First-principles data

CsO2Sb (C2/c) by DFT-HSE06 => computed least direct gap 3.47 eV, computed band gap with spin-orbit coupling 3.46 eV
Cr2O12W3 (Pbcn) by DFT-HSE06 => computed least direct gap 4.65 eV